DFT results

With r2SCAN+rVV10, we obtain for NiMnTeS (R3m) a total DOS at the Fermi energy calculated with SOC of 0.42 per eV per atom.
Calculations on hexagonal Y₃Mg₃PtSi₂ (P6̄2m) with DFT (r2SCAN) yield a total DOS at the Fermi energy calculated with SOC of 0.31 per eV per atom and a cohesive energy per atom with spin-orbit coupling (SOC) of 4.37 eV per atom.
Calculations on monoclinic Sr₃AuIn₃ (C2/m) with DFT (r2SCAN) yield a total DOS at the Fermi energy calculated with SOC of 0.61 per eV per atom.
With DFT (r2SCAN), we obtain for rhombohedral Ca₃Au₈In (R3m) a total DOS at the Fermi energy calculated with SOC of 0.45 per eV per atom.
Calculations on orthorhombic Pd₂PtSi (Fmmm) with DFT (r2SCAN) yield a total DOS at the Fermi energy calculated with SOC of 0.19 per eV per atom.
With DFT (r2SCAN), we obtain for orthorhombic CrMnIr₂ (Pmm2) a total DOS at the Fermi energy calculated with SOC of 0.66 per eV per atom and a cohesive energy per atom with spin-orbit coupling (SOC) of 5.20 eV per atom.
With DFT (r2SCAN), we obtain for Y3Pt8Ag (R3m) a total DOS at the Fermi energy calculated with SOC of 0.58 per eV per atom.
With DFT (r2SCAN), we obtain for tetragonal Ti₃Pd₃Au₂ (P4/mmm) a total DOS at the Fermi energy calculated with SOC of 0.74 per eV per atom.
Calculations on monoclinic RuZnSb₆ (C2/m) with r2SCAN+rVV10 yield a total DOS at the Fermi energy calculated with SOC of 0.44 per eV per atom.
With DFT (r2SCAN), we obtain for Ti5Ta2Co2Zn (P4/mbm) a total DOS at the Fermi energy calculated with SOC of 0.71 per eV per atom and a cohesive energy per atom with spin-orbit coupling (SOC) of 5.02 eV per atom.
Calculations on BaNiSn2 (R-3m) with DFT (r2SCAN) yield a total DOS at the Fermi energy calculated with SOC of 0.41 per eV per atom.
Calculations on tetragonal Y₂MgAu₃Ga₄ (P4̄m2) with DFT (r2SCAN) yield a total DOS at the Fermi energy calculated with SOC of 0.41 per eV per atom.